1. InS(010) (Pnnm)/BPO₄(100) (I4̄) junction: r2SCAN+rVV10 work of separation 0.310 J/m², shortest distance across 2.04 Å, interface dipole 0.253 eV
2. Ba1 Ca2 O3 (No. 164): r²SCAN energy of formation -2.99 eV/atom
3. 1L-SnS₂ on a Pb(111) electrode: r2SCAN+rVV10 with HSE06 band edges (remark: this method failed a lab check: a barrier's change between two contacts, against spectra) electron barrier 0.163 eV, hole barrier 2.30 eV
4. Zn₂SnO₄(100) (Imma) [spinel (110)]/Ar(110) (Fm3̄m) heterostructure: r2SCAN+rVV10 with HSE06 band edges valence offset (film less substrate) 4.11 eV, conduction offset (film less substrate) -3.49 eV
5. Ca₄Bi₂O(001) (I4/mmm)/Bi₂Al₄O₉(100) (Pbam) junction, fit 2: r2SCAN+rVV10 work of separation 0.973 J/m², shortest distance across 2.14 Å, interface dipole 1.40 eV
6. 1L-MoTe₂ on a HfTe₂ electrode: r2SCAN+rVV10 with HSE06 band edges (remark: this method failed a lab check: a barrier's change between two contacts, against spectra) electron barrier 1.07 eV, hole barrier 0.304 eV
7. Pd(001) on ZrO2(111) (baddeleyite structure): r2SCAN+rVV10 spacing 1.64 Å
8. amorphous Y2O3 on GaN: r²SCAN (remark: a learned potential made the glass) insulator density 5.00 g/cm³, insulator's optical permittivity 3.81